Computed values

TaAlSr4O8(010) surface in Cmmm, Sr2O2 termination above AlTaO4, from the bulk band edges | HSE | electron affinity -0.45 eV
Gd2Si2O7 in P-1, (01-1) surface, ending in 3 O over O, from the bulk band edges | HSE | electron affinity 1.94 eV
CdAg2GeTe2Se2(20-1) surface in C2, Te termination above Ge, from the bulk band edges | r2SCAN+rVV10 | electron affinity 5.03 eV
SrBa2Sb2(100) surface in P21/c, Sr termination above Sb, from the bulk band edges | r2SCAN+rVV10 | electron affinity 2.16 eV
Y2MnCrO6 in P21/c, (111) surface, ending in O over 3 O, from the bulk band edges | HSE | electron affinity 3.77 eV
NiCs3F7(210) surface in P4/mbm, 2 F termination above Cs, F, Cs, Ni (out of CsNiF), F and F, from the bulk band edges | r2SCAN+U | electron affinity 4.78 eV
Ruddlesden-Popper Ba2SnO4 in I4/mmm, (100) surface, ending in Ba2SnO4 over Ba2SnO4, from the bulk band edges | r²SCAN | electron affinity 1.17 eV
Ga2Cu2TeSe3(110) surface in C2, Cu termination above Se, from the bulk band edges | HSE | electron affinity 4.27 eV
MgBaH4(100) surface in Cmcm, MgBaH4 termination above MgBaH4, from the bulk band edges | HSE | electron affinity 0.59 eV
Cu2Mg2Sr3As4(01-11) surface in P-3m1, Sr (out of SrAs) termination above Cu, As (out of SrAs) and As, from the bulk band edges | r²SCAN | electron affinity 1.53 eV
FePSe(100) surface in P21/c, Se termination above Fe, from the bulk band edges | HSE | electron affinity 5.08 eV
Sn2H3CPO3Cl2(001) surface in P-1, Cl termination above Sn, from the bulk band edges | HSE | electron affinity 3.40 eV
C14H8AgN5 in C2/c, (110) surface, ending in Ag over N, H and N, from the bulk band edges | HSE | electron affinity 3.31 eV
quadruple perovskite CaCu3Mn4O12 in Im-3, (310) surface, ending in O over 2 Mn (out of Cu2Mn2) and O, from the bulk band edges | HSE | electron affinity 5.31 eV
ScBi3Se6(001) surface in P21/m, Se termination above Se, Bi and Bi, from the bulk band edges | r2SCAN+rVV10 | electron affinity 4.83 eV
MgNi4O9(010) surface in P2/c, 2 O termination above 2 O and Mg, from the bulk band edges | HSE | electron affinity 4.88 eV
Cd2GeSiP4(110) surface in I-4, P termination above CdGe, from the bulk band edges | r²SCAN | electron affinity 3.84 eV
SrVF5 in P21/c, (001) surface, ending in F over F and F, from the bulk band edges | HSE | electron affinity 3.42 eV
wurtzite-derived Mg2SbN3(010) surface in Cmc21, Mg2SbN3 termination above Mg2SbN3, from the bulk band edges | r²SCAN | electron affinity 3.45 eV
BiB2O4F(10-10) surface in P32, O termination above BiF (out of BiF2) and B, from the bulk band edges | HSE | electron affinity 2.48 eV
double perovskite UMgBa2O6(100) surface, MgUO4 termination above Ba2O2, from the bulk band edges | HSE | electron affinity 1.57 eV
C12H10Cl3N2Sb(001) surface in P-1, Cl termination above H2Cl, from the bulk band edges | HSE | electron affinity 3.91 eV
orthorhombic Sr2Ge(001) surface in Pnma, Sr termination above Ge, from the bulk band edges | HSE | electron affinity 1.70 eV
rock-salt YN(210) surface in Fm-3m, YN termination above YN, from the bulk band edges | HSE | electron affinity 2.59 eV